Calculations on Si4Sn3Ge (P-43m) with DFT (PBEsol) yield a HV (empirical estimate) of 6.150 GPa, an isotropic aggregate VP of 5.204 km/s, an aggregate shear-wave velocity VS of 3.038 km/s and a Debye temperature from elastic constants of 341.0 K. With DFT (PBEsol), we obtain for Al4As3P (P-43m) a HV (empirical estimate) of 6.192 GPa, an isotropic aggregate VP of 6.195 km/s, an aggregate shear-wave velocity VS of 3.474 km/s and a Debye temperature from elastic constants of 409.4 K. With DFT (PBEsol), we obtain for SiGe5C6 (P31m) a HV (empirical estimate) of 24.00 GPa, an isotropic aggregate VP of 8.552 km/s, an aggregate shear-wave velocity VS of 5.363 km/s and a Debye temperature from elastic constants of 776.7 K. With r2SCAN meta-GGA, we obtain for Ga3AlIn2N6 (P31m) a HV (empirical estimate) of 13.73 GPa, an isotropic aggregate VP of 6.986 km/s, an aggregate shear-wave velocity VS of 3.864 km/s and a Debye temperature from elastic constants of 552.3 K. Calculations on GaAl3PSbAs2 (Pm) with DFT (PBEsol) yield a HV (empirical estimate) of 5.538 GPa, an isotropic aggregate VP of 5.432 km/s, an aggregate shear-wave velocity VS of 3.037 km/s and a Debye temperature from elastic constants of 350.6 K. Calculations on Al4PSbAs2 (Pm) with PBE+D3(BJ) yield a HV (empirical estimate) of 6.012 GPa, an isotropic aggregate VP of 5.831 km/s, an aggregate shear-wave velocity VS of 3.321 km/s and a Debye temperature from elastic constants of 383.1 K. Calculations on Sn5GeC6 (P31m) with DFT (PBEsol) yield a HV (empirical estimate) of 14.72 GPa, an isotropic aggregate VP of 6.359 km/s, an aggregate shear-wave velocity VS of 3.805 km/s and a Debye temperature from elastic constants of 506.4 K. With GFN1-xTB (tight binding), we obtain for B2PN (Cm) a HV (empirical estimate) of 27.09 GPa, an isotropic aggregate VP of 12.30 km/s, an aggregate shear-wave velocity VS of 7.595 km/s and a Debye temperature from elastic constants of 1204 K. With DFT (PBE), we obtain for InGaAl2Sb4 (I-42m) a HV (empirical estimate) of 4.053 GPa, an isotropic aggregate VP of 4.134 km/s, an aggregate shear-wave velocity VS of 2.378 km/s and a Debye temperature from elastic constants of 248.4 K. With DFT (PBEsol), we obtain for Ga2Al4As2PSb3 (Pm) a HV (empirical estimate) of 5.258 GPa, an isotropic aggregate VP of 4.998 km/s, an aggregate shear-wave velocity VS of 2.832 km/s and a Debye temperature from elastic constants of 319.4 K. With DFT (PBEsol), we obtain for Al5GaN4AsP (P3) a HV (empirical estimate) of 10.71 GPa, an isotropic aggregate VP of 7.850 km/s, an aggregate shear-wave velocity VS of 4.377 km/s and a Debye temperature from elastic constants of 606.3 K. Calculations on In2Ga2SbP3 (Cmm2) with r2SCAN meta-GGA yield a HV (empirical estimate) of 5.695 GPa, an isotropic aggregate VP of 4.921 km/s, an aggregate shear-wave velocity VS of 2.788 km/s and a Debye temperature from elastic constants of 315.8 K.